Relaxed structures from a DFT study of the recoil ejection of H from the surface of initially bare W(110), then modified (added H: 7.1 per nm²)

They can include metastable forms, forms that only their symmetry keeps from distorting, and reference structures, such as a clean host or a free molecule. Many lattices were held, and may come from another functional. Learned potentials proposed many of the starting structures, and made any amorphous part.

A slab (6 H and 60 W atoms), relaxed in r2SCAN with the first 24 atoms held:
66
Lattice="10.4849 0 0 -3.8127 8.0879 0 0 0 24" pbc="T T F"
W 1.43 0.674 2
W 6.672 0.674 2
W -0.953 2.022 2
W 4.289 2.022 2
W 1.906 3.37 2
W 7.149 3.37 2
W -0.477 4.718 2
W 4.766 4.718 2
W -2.86 6.066 2
W 2.383 6.066 2
W 0 7.414 2
W 5.242 7.414 2
W 0 0 4.235
W 5.242 0 4.235
W 2.86 1.348 4.235
W 8.102 1.348 4.235
W 0.477 2.696 4.235
W 5.719 2.696 4.235
W -1.906 4.044 4.235
W 3.336 4.044 4.235
W 0.953 5.392 4.235
W 6.196 5.392 4.235
W -1.43 6.74 4.235
W 3.813 6.74 4.235
W 1.43 0.675 6.469
W 6.672 0.674 6.471
W 4.29 2.024 6.469
W 9.531 2.019 6.465
W 1.903 3.371 6.47
W 7.148 3.371 6.468
W -0.476 4.717 6.465
W 4.763 4.717 6.471
W 2.381 6.067 6.472
W 7.623 6.066 6.472
W 0 7.415 6.465
W 5.243 7.413 6.467
W -0.002 0.016 8.708
W 5.229 0.013 8.703
W 8.103 1.348 8.701
W 2.864 1.354 8.705
W 0.469 2.706 8.698
W 5.716 2.709 8.704
W -1.9 4.043 8.702
W 3.338 4.047 8.708
W 0.947 5.405 8.701
W 6.19 5.404 8.705
W -1.433 6.742 8.701
W 3.815 6.738 8.708
W 1.864 3.414 10.844
W 7.127 3.384 10.849
W 2.372 6.122 10.849
W 1.384 0.703 10.853
W 6.628 0.733 10.857
W 4.287 2.024 10.903
W 9.516 2.051 10.881
W -0.472 4.713 10.851
W 4.748 4.738 10.927
W 7.598 6.088 10.872
W 0.003 7.441 10.883
W 5.242 7.443 10.891
H -1.118 6.153 11.936
H 3.15 0.753 11.979
H 8.408 0.79 11.958
H 3.616 3.46 11.968
H 6.465 4.767 11.992
H 4.11 6.163 11.995
